Calculated properties

We ran DFT-PBEsol on Sc$_{3}$TiAl$_{2}$O$_{9}$ (#123) and found that its E$_{f}$ is -2.94 eV/atom.
When AgAuNi$_{2}$In$_{8}$ (#89) is calculated with PET-OMat-S (machine-learned potential), the E$_{f}$ is -0.07 eV/atom.
When Nb$_{2}$S$_{5}$ (#65) is calculated with DFT (LDA), the E$_{f}$ is -0.73 eV/atom.
When PbZnSSe (#160) is calculated with DFT (LDA) (remark: doubtful: it includes the strain energy of another functional's geometry), the E$_{f}$ is -0.52 eV/atom.
When SrPbRu$_{2}$O$_{6}$ (#44) is calculated with DFT-PBE, the E$_{f}$ is -1.39 eV/atom.
When WMoSe$_{4}$ (#187) is calculated with PBE+D3(BJ), the E$_{f}$ is -0.62 eV/atom.
We ran PET-OMat-S (machine-learned potential) on Ni2GaAl2 (P3m1) and found that its E$_{f}$ is -0.56 eV/atom.
When Ca$_{2}$SrP$_{2}$O$_{8}$ (#166) is calculated with DFT-PBEsol, the E$_{f}$ is -2.98 eV/atom.
When TiVO$_{4}$ (#119) (relaxed from I-4m2) is calculated with DFT-r2SCAN (remark: doubtful: it includes the strain energy of another functional's geometry), the E$_{f}$ is -2.92 eV/atom.
When TaNbSe$_{5}$ (#6) is calculated with DFT-PBE, the E$_{f}$ is -0.41 eV/atom.
When W$_{3}$Re (#71) is calculated with WC (remark: doubtful: it includes the strain energy of another functional's geometry), the E$_{f}$ is 0.05 eV/atom.
When beta-TaRu is calculated with MACE-MPA-0 (machine-learned potential), the E$_{f}$ is -0.28 eV/atom.